Computed values

* a free-standing (101) film of 6 cation layers cut from tetragonal (P42/nmc) Hf0.5Zr0.5O2, indexed on a 3.6 × 3.6 × 5.2 Å cell, Hf and Zr in alternate planes, bare, doped with 1 Zn for Hf and 1 O vacancy per 45 Å² cell, dopants in the middle layers: r2SCAN+rVV10 (remark: not checked against measurements; the doped film is only metastable) mean effective coordination number of Zn 5.3, mean bond length of Zn 2.149 Å, mean Bader charge of Zn 1.39 e, shortest distance from Zn to O vacancy 4.21 Å, mean change in the bond vectors far from the dopants 0.11 Å